First-principles data

Q: What does HISS give for O vacancy with added Cl near the amorphous SiO2/amorphous InGaZnO4 interface (model 2) (at a depth of 0.4 Å in amorphous SiO2 from interface 1) (remark: one site in one model; includes a wider rearrangement of the stack; not checked against measurements)?
A: The Eb(Cl) at constant q = +1 (vs. free Cl atom, Eb > 0 means bound) is 4.53 eV, the energy required to remove the Cl atom to a free atom, with the Fermi level at the VBM of amorphous InGaZnO4 is 2.28 eV, the Cl binding energy with EF at midgap of a-InGaZnO4 (free-atom reference, positive = bound) is 4.05 eV and the binding energy with respect to atomic Cl (positive = exothermic binding) at EF = EC of amorphous InGaZnO4 is 2.94 eV.